Simulation summary

bilayer of H-MoSTe (Te-Mo-S from the bottom) on H-MoSTe (S-Mo-Te from the bottom) in AbA CbC stacking, sites lettered from the bottom, anions in capitals by rev-vdW-DF2 with spin-orbit coupling (remark: not checked against measurements) -> energy of the valence band top at the Gamma point measured from the vacuum level above -6.105 eV, wavefunction weight on layer 1 from the bottom at the valence band edge E_v 50 %, wavefunction weight on layer 2 from the bottom at the valence band edge E_v 50 %, conduction band edge E_c at 0.59 of the Γ–K distance from the zone center, relative to the vacuum level on the upper side -5.147 eV, layer 1 contribution to the CBM (layers counted from the bottom) 50 %, layer 2 contribution to the CBM (layers counted from the bottom) 50 %
bilayer of WSiGeN4 (N-Ge-N-W-N-Si-N from the bottom) on WSi2N4 in AbBcBbA CbBaBbC stacking, sites lettered from the bottom, anions in capitals, strained to a common lattice by rev-vdW-DF2 (remark: not checked against measurements) -> VBM relative to the vacuum level above -4.741 eV, vacuum-aligned CBM (top-side vacuum reference) -3.408 eV